GeMn$_{2}$ (I4/mmm), (001) surface plane, 12.3-Å-thick slab by r²SCAN -> mean distance to the nearest neighbour 2.591 Å, distance between the film's outermost nuclei 10.81 Å, shortest distance between two atoms 2.557 Å
Ge$_{2}$WZr$_{2}$ (P4/mbm), (100) surface plane, 13.6-Å-thick slab by r²SCAN -> mean distance to the nearest neighbour 2.657 Å, distance between the film's outermost nuclei 12.52 Å, shortest distance between two atoms 2.546 Å
α-Cl$_{2}$Pb, (001) surface plane, 5.0-Å-thick slab by HSE -> mean distance to the nearest neighbour 2.679 Å, distance between the film's outermost nuclei 3.967 Å, shortest distance between two atoms 2.560 Å
W8Mo (I4/mmm), (110) surface, 20.0 Å film by r²SCAN -> mean distance to the nearest neighbour 2.712 Å, distance between the film's outermost nuclei 17.76 Å, shortest distance between two atoms 2.669 Å
In$_{3}$Te$_{2}$, film with its surfaces parallel to the (11$\bar{2}$0) planes, thickness ~9 Å, Ga replacing the outermost In atoms by GGA-PBEsol -> mean distance to the nearest neighbour 2.941 Å, height between the outermost atoms 6.825 Å, distance from a replaced site to the nearest atom of the rest of the film 2.935 Å
CoMnRuSi (F$\bar{4}$3m), (110) surface plane, 4.0-Å-thick slab by GGA-PBEsol -> mean distance to the nearest neighbour 2.395 Å, distance between the film's outermost nuclei 2.252 Å, shortest distance between two atoms 2.382 Å
K$_{2}$PdS$_{2}$, film with its surfaces parallel to the (100) planes, thickness ~9 Å, Na replacing the outermost K atoms by GGA-PBEsol -> mean distance to the nearest neighbour 2.564 Å, height between the outermost atoms 7.592 Å, distance from a replaced site to the nearest atom of the rest of the film 2.942 Å
Br$_{2}$ORb$_{4}$ (I4/mmm), (100) surface plane, 8.1-Å-thick slab by HSE -> mean distance to the nearest neighbour 2.931 Å, distance between the film's outermost nuclei 6.109 Å, shortest distance between two atoms 2.667 Å
Sc6Sn2O (Fm-3m), (111) surface, 15.3 Å film by r²SCAN -> mean distance to the nearest neighbour 2.429 Å, distance between the film's outermost nuclei 12.99 Å, shortest distance between two atoms 2.211 Å
AlGa$_{2}$P$_{3}$ (Cc), (010) surface plane, 17.3-Å-thick slab by HSE -> mean distance to the nearest neighbour 2.352 Å, distance between the film's outermost nuclei 15.86 Å, shortest distance between two atoms 2.319 Å
Se (Pm$\bar{3}$m), (111) surface plane, 9.7-Å-thick slab by r²SCAN -> mean distance to the nearest neighbour 2.724 Å, distance between the film's outermost nuclei 8.585 Å, shortest distance between two atoms 2.723 Å
Pd13Sn2 (P-1), (010) surface, 11.9 Å film by r²SCAN -> mean distance to the nearest neighbour 2.731 Å, distance between the film's outermost nuclei 10.54 Å, shortest distance between two atoms 2.690 Å